YSc₂ZrSb₂ in I4mm, neutral point defect Vac(Zr), 30-atom cell
functional: PBEsol
density of states within about 0.4 eV of the Fermi level: 1.091 states/eV per atom

SrRhAs in P6₃/mmc, point defect La(Sr), 1 in 8
functional: mBEEF
density of states within about 0.4 eV of the Fermi level: 0.731 states/eV per atom

SrCaPdNiAs₄ in P1
functional: r2SCAN
density of states within about 0.4 eV of the Fermi level: 0.366 states/eV per atom
energy of mixing from Sr2PdNiAs4 and Ca2PdNiAs4 in the Amm2 structure: 3.558 meV/atom

manganese disulphide, point defect Fe(Mn) in a sheet, 25% Fe
functional: PBEsol
density of states within about 0.4 eV of the Fermi level: 0.514 states/eV per atom
spin polarisation near the Fermi level: -33.33 %
net spin moment of the cell: 9.054 μB
largest spin moment on one atom: 2.455 μB

Ti₂Zn₅Sn in Pbam, point defect Zr(Ti), 1 in 8
functional: HSE06
density of states within about 0.4 eV of the Fermi level: 0.331 states/eV per atom

HfSnSe₂Te₂ in P3m1
functional: r2SCAN+rVV10
density of states within about 0.4 eV of the Fermi level: 0.170 states/eV per atom

Y₈SiBi₃Te₄ in R-3m
functional: HISS
density of states within about 0.4 eV of the Fermi level: 0.299 states/eV per atom

SnSTe in I4₁md
functional: AM05
density of states within about 0.4 eV of the Fermi level: 0.365 states/eV per atom

CaLa2In9 in P4/mmm, neutral La vacancy, 24-atom cell
functional: r2SCAN+SOC
density of states within about 0.4 eV of the Fermi level: 0.514 states/eV per atom

TaW₄Ir₅ in P4/mmm, neutral point defect Vac(Ta), 40-atom cell
functional: PBEsol
density of states within about 0.4 eV of the Fermi level: 0.592 states/eV per atom

Ba₂Sr₂Ca₃ in R-3m, point defect La(Ca) (next to 3 Ba, 1 Ca and 4 Sr), 1 in 12
functional: r2SCAN+D3(BJ)-ATM
density of states within about 0.4 eV of the Fermi level: 1.382 states/eV per atom

VRuNiGa in I-4m2, Mn substituting for Ni, 1 in 8
functional: rev-vdW-DF2
density of states within about 0.4 eV of the Fermi level: 0.782 states/eV per atom

In₃B₃P₅As in P3m1
functional: HISS
remark: doubtful: the average over energy may be far from the value at the Fermi level itself, and can even change the other way
density of states within about 0.4 eV of the Fermi level: 0.015 states/eV per atom

PtPdGe in P4/nmm
functional: PBEsol
density of states within about 0.4 eV of the Fermi level: 0.230 states/eV per atom

Sc₄Au₃Sn in R-3m
functional: LDA
density of states within about 0.4 eV of the Fermi level: 0.854 states/eV per atom

Zr₅Ge₃N in P6₃/mcm, point defect C(N), 1 in 4
functional: r2SCAN+SOC
density of states within about 0.4 eV of the Fermi level: 0.445 states/eV per atom